tetragonal Ga2CS (I-42d, #122), -2.4% isotropic strain within the (100) plane by PBEsol => static εr 13
ZrAgZn2 (F-43m) by MACE-MPA-0 (machine-learned potential) (remark: without LO-TO splitting) => maximum zone-center phonon frequency (no LO-TO splitting) 180 cm⁻¹
monoclinic LiLa2RuO6 (C2/m, #12) by TASK (remark: not the ground state) => calculated bandgap energy 1.2 eV
tetragonal MgPt6Sn (P4/mmm, #123) by PBEsol => bulk modulus B0 223 GPa